When trigonal Ag2F6Mn (space group P-3) is calculated with r2SCAN+U, the magnetic moment at the Mn site is 2.59 Bohr magnetons. When Tl4CeS4 (space group C2/m) is calculated with r2SCAN+rVV10 shifted to the HSE06 gap, the nb(589 nm) is 3.24, the refractive index approximately perpendicular to (001) at a wavelength of 589 nm is 3.29 and the refractive index for 589 nm light polarised at an angle of 10° to the a-axis is 3.33. When rhombohedral AuPtRh2Sc4 (space group R-3m) is calculated with r²SCAN, the density of states at the Fermi level with spin-orbit coupling is 0.53 per eV per atom. When cubic ordered Na0.25Li0.75NbO3 (space group Im-3) is calculated with r²SCAN, the formation energy from the elements is -2.8 eV atom⁻¹. We ran r²SCAN on trigonal CrS6Ti3 (space group P-31c) and found that its ρ × λ (worst axis) is 126 ×10⁻¹⁶ Ω m². When AgTeSe3 (space group C2/m) is calculated with r2SCAN+rVV10, the ρ × λ (worst axis) is 820 ×10⁻¹⁶ Ω m². We ran r²SCAN on orthorhombic AgCa3Ga (space group Cmcm) and found that its reflectivity at 450 nm is 42 %, its reflectivity at 550 nm is 64 %, its reflectivity at 633 nm is 70 % and its reflectivity at 650 nm is 72 %. We ran r²SCAN on monoclinic GaIn4Sn (space group C2/m) and found that its free-carrier plasma energy without interband screening is 5.51 eV, its smallest principal Drude plasma energy ħω_p is 4.93 eV, its energy of the lowest-lying plasmon is 11.65 eV, its localised surface plasmon Q factor (−ε1/ε2) for 633 nm light is 1.2, its percentage of solar radiation absorbed by an opaque slab is 18 % and its light transmittance τv of a 10 nm layer is 12 %.